Simulation summary

Cd6SSe5 in P3m1; r²SCAN+D3(BJ); formation enthalpy -0.75 eV per atom
ScZrZn2 in No. 38; PET-OMAD-S (machine-learned potential); volume 18.2 A^3/atom
RbSrMg4 in No. 216; MACE-MPA-0 (machine-learned potential); lowest optical phonon frequency at Γ (imaginary shown as negative) 82.98 cm⁻¹
pyrite-type magnesium peroxide, under biaxial strain of -2% in the (001) plane; LDA; volume 8.9 A^3/atom